Calculated properties

InGaS₃ in R3c, rhombohedral, +1.5% biaxial strain in the (0001) plane by SevenNet-l3i5+D3(BJ) (machine-learned potential) → frequency of the lowest Γ-point optical mode (negative values denote imaginary frequencies) 48.03 cm⁻¹
TaMoN₂ in P6̄m2, hexagonal by PET-OMAD-S (machine-learned potential) → frequency of the lowest Γ-point optical mode (negative values denote imaginary frequencies) 154.6 cm⁻¹
TiSiC₂ in P6₃mc, hexagonal, -3% uniaxial strain along [0001] by PBE → frequency of the lowest Γ-point optical mode (negative values denote imaginary frequencies) 91.27 cm⁻¹, ⟨ε∞⟩ 12.51, polarization-averaged long-wavelength refractive index 3.538
Pd2Si in Fm-3m, +0.5% biaxial strain in the (001) plane by PBE → frequency of the lowest Γ-point optical mode (negative values denote imaginary frequencies) 177.6 cm⁻¹
ZrTiNbN3 in P3m1 by MACE-MPA-0 (machine-learned potential) → frequency of the lowest Γ-point optical mode (negative values denote imaginary frequencies) 101.4 cm⁻¹
Al3P2As in Imm2, +2% uniaxial strain along [001], other dimensions held by PBEsol → frequency of the lowest Γ-point optical mode (negative values denote imaginary frequencies) 107.5 cm⁻¹, ⟨ε∞⟩ 8.800
WSeTe in P6̄m2, hexagonal, -0.75% biaxial strain in the (0001) plane by r2SCAN+D3(BJ) → frequency of the lowest Γ-point optical mode (negative values denote imaginary frequencies) 22.48 cm⁻¹
InAl₂As₃ in P3m1, trigonal, +1.6% uniaxial strain along [0001] by SevenNet-l3i5 (machine-learned potential) → frequency of the lowest Γ-point optical mode (negative values denote imaginary frequencies) 52.44 cm⁻¹
Sr₂TiSnO₆ in P4/mmm, tetragonal by PBEsol → frequency of the lowest Γ-point optical mode (negative values denote imaginary frequencies) -149.9 cm⁻¹, ⟨ε∞⟩ 5.048
Al₂Nb in P6/mmm, hexagonal by PBEsol → frequency of the lowest Γ-point optical mode (negative values denote imaginary frequencies) 106.5 cm⁻¹
Mg2H2O3, sheet, +1.5% biaxial strain in its plane by PBEsol → frequency of the lowest Γ-point optical mode (negative values denote imaginary frequencies) 133.8 cm⁻¹
AlB₂N₃ in Fmm2, orthorhombic, at 2 GPa by rVV10 → frequency of the lowest Γ-point optical mode (negative values denote imaginary frequencies) -37.55 cm⁻¹
SrSe₂ in I4/mmm, tetragonal by LDA → frequency of the lowest Γ-point optical mode (negative values denote imaginary frequencies) 27.56 cm⁻¹
wurtzite SiGe in P63mc, +2.4% uniaxial strain along [11-20], other dimensions held by GFN1-xTB (tight binding) → frequency of the lowest Γ-point optical mode (negative values denote imaginary frequencies) 64.24 cm⁻¹
LaSc₅GaN₇ in Cm, monoclinic by PET-OMat-S+D3(BJ) (machine-learned potential) → frequency of the lowest Γ-point optical mode (negative values denote imaginary frequencies) 92.67 cm⁻¹
MgAlCH in P4/mmm, +0.75% uniaxial strain along [110] by PBEsol → frequency of the lowest Γ-point optical mode (negative values denote imaginary frequencies) 186.5 cm⁻¹